compound	space group	functional	mean Bader charge (La) [e]	mean Bader charge (Cr) [e]	mean Bader charge (F) [e]
rhombohedral LaCrF₆	R-3m, No. 166	r2SCAN+U	2.46	2.05	-0.75